DFT results

[MS1] Cu2 Li1 Se4 Ta1 (space group P-42m, tetragonal): theoretical widest gap near the Fermi level = 1.662 eV, theoretical gap between filled and empty levels = 1.662 eV
[vdW-DF2] Pd1 Sr2 Zn1 (space group R3m, rhombohedral), neutral palladium on the zinc site (PdZn), 28-site supercell: density of states within about 0.4 eV of the Fermi level = 0.619 states/eV per atom
[DFT-PBEsol] Co1 F6 Pt1 (space group R-3, rhombohedral): net moment = 0.4 μB/atom
[DFT-PBEsol] cadmium monoxide (space group P63/m, hexagonal), (10-10) surface, 4.9 Å slab: work function = 4.5 eV